Computed values

When a (110) film of WIr (about 8 Å thick, with Al for the outermost Ir) is calculated with PBEsol, the mean nearest-neighbour (NN) spacing is 2.610 Å, the distance between the outermost atomic planes is 6.956 Å and the substituent–host nearest-neighbor distance in the film is 2.675 Å.

When a neutral Sc-on-Mg antisite in MgScCrS4 (Imma) (28-atom cell, from the pure elements) is calculated with PBEsol, the formation energy E_f is -0.53 eV.

We ran PBEsol on Mn3NiSe6 (R-3, no. 148) and found that its E_f is -0.40 eV/atom.

When the (010) ordered GaP0.5Sb0.5 surface (Cm, no. 8) (8.2 Å slab) is calculated with HSE06, the mean nearest-neighbour (NN) spacing is 2.419 Å, the geometric slab thickness excluding atomic radii is 6.968 Å and the closest atom–atom distance is 2.323 Å.

We ran SevenNet-0 (machine-learned potential) on Cl2IK (P63/mmc, no. 194) (remark: doubtful: it relaxed to a cell whose proportions differ from the given one's by over 8%; without LO-TO splitting) and found that its highest Γ-point phonon frequency is 281 cm⁻¹.

We ran PBEsol on AgBiCuO3 (Pc, no. 7) and found that its density is 8.494 g/cc, its mean nearest-neighbour (NN) spacing is 2.034 Å, its a is 6.145 Å, its length of lattice vector b is 5.910 Å, its c is 10.75 Å and its β (conventional cell) is 120.9 deg.

We ran r2SCAN on Ba3O6W (R-3, no. 148) and found that its density is 6.205 g/cc, its mean nearest-neighbour (NN) spacing is 2.152 Å, its a is 10.32 Å, its c is 12.04 Å and its mean W–neighbor distance (6 nearest neighbors) is 1.949 Å.

When AsGa2In2Sb3 (Amm2, no. 38) is calculated with PET-MAD-S 1.6+D3(BJ) (machine-learned potential), the bulk modulus B is 49 GPa.

When Cs2Rh2SeS3 (Cm) is calculated with r2SCAN (remark: doubtful), the mh* (harmonic average over directions) is 1.016 mₑ.

We ran LDA on C substituting for P (8-fold site) in Sr3Cd2P4 (C2/m) (1 in 16) (remark: doubtful: it includes the strain energy of another functional's geometry) and found that its energy of substitution is 3.69 eV.

We ran HSE06 on As substituting for Te (site 1 of 3) in WMoSTe3 (Cm) (1 in 12) and found that its theoretical widest band gap in the vicinity of the Fermi level is 0.289 eV and its theoretical energy gap between occupied and unoccupied states is 0.000 eV.

We ran PBEsol on a Zn-on-Al substitution (Zn_Al) (next to 2 As and 2 P) in Al3As2P (I-4m2, no. 119) (substitution level 1/15) and found that its energy of substitution is 1.38 eV.

When NiSe4Y5 (I4/m, no. 87) is calculated with r2SCAN, the mean atomic volume is 23.9 Å^3/atom.

When the (100) BaO5RhSr2 surface (Immm, no. 71) (5.7 Å slab) is calculated with PBEsol, the electron work function is 3.28 eV.

When Mg5Y3 (Cmmm, no. 65) is calculated with r²SCAN+SOC, the DOS within ~0.4 eV of EF is 0.764 states/eV per atom.

We ran optB88-vdW on the (11-20) BrF2Rb surface (R-3m, no. 166) (9.1 Å slab) and found that its ionization energy is 6.18 eV.